{"formula": "diamond (carbon)", "case": "Mg_C–N_C, charge +1, spin 1, about C3v symmetry, nucleus: C with 4 C at 1.53 to 1.54 Å, 3.7 Å from the atom with the most spin, mean of 6 alike", "xc": "DD-PBE0 on HSE06 geometries", "¹³C Fermi contact term a [MHz]": 2.55, "dipolar ¹³C hyperfine coupling constant T (A∥ = a_iso + 2T) [MHz]": 0.81, "Voronoi atomic spin population ρ [electrons]": 0.010}
{"formula": "zinc-blende boron nitride", "case": "C_B–C_B, charge -1, spin 1/2, about C1 symmetry, nucleus: C with 2 N at 1.43 to 1.44 Å and 1 C at 1.45 Å, part of the defect and with the most spin", "xc": "PBEsol on HSE06 geometries", "remark": "this charge is never the stable one", "¹³C Fermi contact term a [MHz]": 503, "dipolar ¹³C hyperfine coupling constant T (A∥ = a_iso + 2T) [MHz]": 46.7, "Voronoi atomic spin population ρ [electrons]": 0.442}
{"formula": "4H-carborundum", "case": "C_Si–F_C, 4H polytype, charge 0, spin 1/2, on the hexagonal site of Si and the quasi-cubic site of C, about Cs symmetry, nucleus: C with 1 C at 1.57 Å and 3 Si at 1.91 to 2.00 Å, 1.57 Å from the atom with the most spin", "xc": "DD-PBE0 on HSE06 geometries", "¹³C Fermi contact term a [MHz]": -22.3, "dipolar ¹³C hyperfine coupling constant T (A∥ = a_iso + 2T) [MHz]": 0.60, "Voronoi atomic spin population ρ [electrons]": 0.004}
{"formula": "alpha-aluminum(III) oxide", "sg": "R-3c, No. 167", "case": "C_O–C_O, charge -1, spin 1/2, about C1 symmetry, nucleus: C with 1 C at 1.59 Å and 4 Al at 1.92 to 2.13 Å, part of the defect, 1.59 Å from the atom with the most spin", "xc": "r²SCAN on HSE06 geometries", "remark": "in a test radical the isotropic part was over 25% off the all-electron value", "¹³C Fermi contact term a [MHz]": 13.7, "dipolar ¹³C hyperfine coupling constant T (A∥ = a_iso + 2T) [MHz]": 18.8}
{"formula": "sinoite (disilicon dinitride oxide)", "case": "C_N–C_N, charge -1, spin 1/2, about C1 symmetry, nucleus: C with 3 Si at 1.75 to 1.76 Å, part of the defect, 2.82 Å from the atom with the most spin", "xc": "DD-PBE0 on HSE06 geometries", "¹³C Fermi contact term a [MHz]": 53.1, "dipolar ¹³C hyperfine coupling constant T (A∥ = a_iso + 2T) [MHz]": 15.2, "Voronoi atomic spin population ρ [electrons]": 0.166}
{"formula": "beta-Ga2O3", "sg": "C2/m", "case": "C on O's site next to Si on Ga's site, charge 0, spin 1/2, on the Ga site with 4 O at a mean 1.84 Å and the O site with 3 Ga at a mean 1.87 Å, about C1 symmetry, nucleus: C with 1 Si at 1.77 Å and 2 Ga at 1.89 to 1.94 Å, part of the defect and with the most spin", "xc": "DD-PBE0 on HSE06 geometries", "¹³C Fermi contact term a [MHz]": 77.0, "dipolar ¹³C hyperfine coupling constant T (A∥ = a_iso + 2T) [MHz]": 69.6, "Voronoi atomic spin population ρ [electrons]": 0.800}